r2SCAN+rVV10 predicts that Ba4SbOTe [Cmcm] has a ΔEf of -1.86 eV atom⁻¹.

DFT-r2SCAN gives Sr2AgAl4Ge3 [P-4m2] an ε2 at 0.5 eV excluding the intraband (Drude) term of 75, an ε2 at 0.75 eV excluding the intraband (Drude) term of 30, an ε2 at 1 eV excluding the intraband (Drude) term of 21, an ε2 at 1.25 eV excluding the intraband (Drude) term of 19, an ε2 at 1.5 eV excluding the intraband (Drude) term of 24 and an ε2 at 2 eV excluding the intraband (Drude) term of 17.

DFT-r2SCAN predicts that NbBeSi [Pnma] has a R at λ = 450 nm of 50 %, a R at λ = 550 nm of 52 %, a R at λ = 633 nm of 53 % and a R at λ = 650 nm of 54 %.

DFT-r2SCAN predicts that NpBa2O5 [C2/c] has an electron effective mass along c of 1.7 m₀ and a conduction-band effective mass along b of 11 m₀.

DFT-r2SCAN predicts that GaAg4Y5 [P4/mmm] has a shortest Y–Ga distance of 3.10 Å and a shortest Y–Ag distance of 3.13 Å.

DFT-r2SCAN predicts that CsAc2F7 [Cmmm] has an electron effective mass along c of 0.55 m₀, an electron effective mass me* along the a direction of 0.55 m₀ and a conduction-band effective mass along b of 0.61 m₀.

r2SCAN shifted to the HSE06 gap predicts that MoZnO4 [C2/m] has a long-wavelength limit of the optical refractive index n∞ of 2.04, an electronic dielectric constant of 4.15, a refractive index at 589 nm of 2.09, a zero-frequency electronic birefringence Δn(0) of 0.018, a birefringence at a wavelength of 589 nm of 0.020 and a Vd of 28.

DFT-r2SCAN predicts that V6PdSb [Pm-3] has a V spin moment magnitude (with SOC) of 1.13 μ_B.